r²SCAN run on Ca₃CuAl₃Si₂ (calcium copper aluminum silicide) [P6̄2m] finished: N_3d(EF) of Ca in states/(eV·Ca atom) = 0.14, N_3d(EF) of Cu in states/(eV·Cu atom) = 0.11, N_3p(EF) of Al in states/(eV·Al atom) = 0.19, N_3p(EF) of Si in states/(eV·Si atom) = 0.19
r²SCAN run on Ag5Sc2F12 [C2/m] finished: me*[010] = 26 m_0
r²SCAN run on intermetallic Ba₂NiIrIn₄ [Amm2] finished: ωp = 3.47 eV, root-mean-square Fermi velocity = 4.86 ×10⁵ m/s, λ × ρ0 = 20.8 ×10⁻¹⁶ Ω m², smallest principal plasma frequency = 3.09 eV, maximum Drude plasma frequency = 3.85 eV, resistivity–mean free path product along the best axis = 17.4 ×10⁻¹⁶ Ω m²
HSE run on C₁₅H₁₁NO₂ [P1̄] finished: theoretical smallest direct band-gap energy Eg,dir = 3.51 eV, theoretical E_gap with SO coupling = 3.51 eV